Calculated properties

formula	case	method	remark	min(a_pc, b_pc, c_pc) [Å]	intermediate edge length of the pseudocubic cell [Å]	largest of the three pseudocubic cell lengths [Å]
monoclinic (P21/c) Hf0.5Zr0.5O2	clamped to the polar phase's (011) plane at -1% biaxial strain, in its own lowest orientation, one quasi-random Hf16Zr16O64 cell	DFT-LDA	not checked against measurements	5.075	5.146	5.336
Hf₀.₅Zr₀.₅O₂, tetragonal, S.G. P42/nmc, 6.25% of cation sites occupied by Ce	epitaxial constraint: polar phase (001), biaxial strain -2%, orientation of lowest energy for this phase, 1 SQS, Hf₁₅Zr₁₅Ce₂O₆₄	r2SCAN meta-GGA	not checked against measurements	4.977	5.145	5.180
monoclinic (P21/c) HfO2 with In on 6.25% of the cation sites and compensating vacancies on 1.56% of the O sites	clamped to the polar phase's (111) plane at -2% biaxial strain, in its own lowest orientation, one quasi-random Hf30In2O63 cell	GGA-PBEsol	not checked against measurements; the monoclinic phase is strongly distorted	5.029	5.144	5.340
Hf₀.₅Zr₀.₅O₂ in the tetragonal P42/nmc structure with Lu replacing 6.25% of the cations, charge-balanced by vacancies on 1.56% of the O sites	stress-free, Hf₁₅Zr₁₅Lu₂O₆₃ SQS supercell, one configuration	GGA-PBEsol	not checked against measurements	5.068	5.073	5.150
La-doped m-ZrO₂ (P21/c), 6.25 cat% La, with 1.56% compensating O vacancies	epitaxial constraint: polar phase (001), biaxial strain -1%, orientation of lowest energy for this phase, 1 SQS, Zr₃₀La₂O₆₃	r2SCAN+rVV10	not checked against measurements	5.036	5.247	5.329
polar orthorhombic (Pca21) ZrO₂	in-plane lattice fixed to the polar phase's (111) plane at +3% biaxial strain, most stable orientation of this phase	r2SCAN+rVV10	not checked against measurements	5.125	5.130	5.344
tetragonal (P42/nmc) Hf₀.₇₅Zr₀.₂₅O₂ with uncompensated O vacancies on 6.25% of the O sites	stress-free, Hf₂₄Zr₈O₆₀ SQS supercell, one configuration	GGA-PBEsol	not checked against measurements; the tetragonal cell is distorted, and is tetragonal only on average	5.054	5.054	5.144
Gd,Ti-codoped m-HfO₂ (P21/c), 12.5% Gd and 6.25% Ti per cation site, compensating V_O on 3.12% of O sites	stress-free, Hf₂₆Gd₄Ti₂O₆₂ SQS supercell, one configuration	DFT-LDA	not checked against measurements	5.098	5.170	5.212